{"formula": "ordered CdS0.4Se0.2Te0.4", "sg": "Cm", "case": "(010) facet, 8.7 Å film", "xc": "r2SCAN meta-GGA", "EA [eV]": 3.99}
{"formula": "GaZrSe", "sg": "P4/nmm", "case": "(100) facet, 9.1 Å film", "xc": "DFT (PBEsol)", "surface energy γ [J/m2]": 1.53}